Calculated properties

Within r²SCAN molecular dynamics, the recoil ejection of HfF4 from the surface of amorphous HfO₂ bearing F, in a rearranged configuration (kick along the outward normal to the group HfF4 as a whole with ligands that it shared with its neighbours, which has 2 Hf-O and 3 F-Hf bonds to the surface and whose Hf lies 1.90 Å below the highest atom, 1.19 nm² cell at 0 K, one trajectory after a recoil of 11.81 eV) (remark: may be off, as the trajectory didn't conserve energy well; a learned potential made the glass) is found to have a force on the HfF₄ group directed back towards the surface at 20.04 fs of 6.74 eV/Å, a force on the HfF₄ group directed back towards the surface at 38.04 fs of 5.80 eV/Å, a force on the HfF₄ group directed back towards the surface at 65.04 fs of 4.30 eV/Å, a force on the HfF₄ group directed back towards the surface at 100.95 fs of 2.75 eV/Å, a force on the HfF₄ group directed back towards the surface at 150.57 fs of 1.33 eV/Å and a force on the HfF₄ group directed back towards the surface at 220.09 fs of 0.45 eV/Å.
Within r²SCAN, copper [Fm3̄m] (in tension along [211], other stresses relaxed) is found to have a lateral strain ε_lat parallel to [011̄] at 1% axial extension of -0.5 %, a lateral strain ε_lat parallel to [011̄] at 2.5% axial extension of -1.0 %, a lateral strain ε_lat parallel to [011̄] at 5% axial extension of -1.8 % and a lateral strain ε_lat parallel to [011̄] at 7.5% axial extension of -2.4 %.
An N atom (bonded to 2 C, and to Ga of the surface) of intact adsorbed pyridine on β-Ga₂O₃ (010) surface without adsorbates (coverage 0.73 per nm²) was studied in HSE06 ΔSCF on r²SCAN+rVV10 geometries (remark: its lab check passed, but had no case like this; the surface is metastable, as it has a lower form; less sure, as electrons probably drifted into a level that the hole pulls down), where its EB(N 1s) (adsorbate-free surface E_vac = 0, calibrated to one experimental line) equals 406.37 eV.
Within rev-vdW-DF2, the reaction cyclo[CH2CH2CH2CHCH2CH2CHCH]* → cod* + H* on Al/Cu-terminated η2-CuAl(001) (axes b < c < a) (cod: 1,5-cyclooctadiene) is found to have a carbon-hydrogen distance in the activated complex (bond being broken) of 2.00 angstrom, a magnitude of the imaginary frequency at the transition state in the rigid-slab approximation of 347 cm-1, a q_Bader(ads) at the TS of -1.75 e and a zero-point energy correction to the forward activation energy of -0.16 eV.
Within collision-limit rate theory on CCSD(T)//ωB97X-D3(BJ), the vapor-phase ligand metathesis of WH₃(O)Cl with AlH₃ giving WH₄(O) and AlH₂Cl (remark: not checked against measurements; no saddle was found, and the real rate may be far lower; the pair may be trapped as a complex) is found to have an upper bound on log10(k∞/cm³ molecule⁻¹ s⁻¹) at 100 °C of -13.4, an upper bound on log10(k∞/cm³ molecule⁻¹ s⁻¹) at 200 °C of -12.3, an upper bound on log10(k∞/cm³ molecule⁻¹ s⁻¹) at 300 °C of -11.6 and an upper bound on log10(k∞/cm³ molecule⁻¹ s⁻¹) at 400 °C of -11.1.
A surface O atom (bonded to H and 2 Al, and to Ga of the adsorbate; 0.1 Å above the adsorbate-free surface's top heavy atom) beside the adsorbed product of the step O-H* + O-GaEt2* → (O)2GaEt* + C2H6 (earlier: GaEt3 binds at O-H and loses Et as C2H6) on hydroxylated α-Al2O3(0001), with 15.3 bridging OH per nm² (coverage 0.73 per nm²) was studied in r²SCAN on r²SCAN+rVV10 geometries (remark: the product may have lower forms), where its ground-state QTAIM charge of O equals -1.42 e and its final-state Bader charge of O, including the core-hole charge equals -0.90 e.
Within r²SCAN, an In atom (neighbours O at 2.08, 2.19, 2.19, 2.21, 2.27 and 2.47 Å; nearest metal Ga at 3.12 Å; 3.1 Å from the defect) at interstitial H (charge +1; as a hydroxyl; nearest metals Ga at 2.4 Å, In at 2.6 Å, In at 2.7 Å, In at 2.9 Å and Ga at 3.1 Å) in amorphous In-Ga-O with In:Ga = 1:2 (remark: such values missed their lab check, which had only other elements; a learned potential made the glass; the sign means little, as η is near 1) is found to have a ¹¹⁵In nuclear quadrupole coupling constant (C_Q) of -219 MHz and an asymmetry parameter η of the electric field gradient tensor of 0.99.
The reaction O-H* + Ir(EtCp)(cod) → O-Ir(cod)* + EtCpH (first ligand exchange; cod = 1,5-cyclooctadiene) on α-cristobalite SiO₂(101) with 4.9 single Si-OH groups per nm² (1.63 nm² cell) was studied in HSE06-D3(BJ)//r²SCAN+rVV10 (remark: r2SCAN+rVV10 missed its lab check on barriers; the path ends above the lowest product, and the step's own rise may be far lower; the saddle may be that of another motion), where its overall energy barrier including desorption (largest rise from any state to a later one) equals 2.54 eV.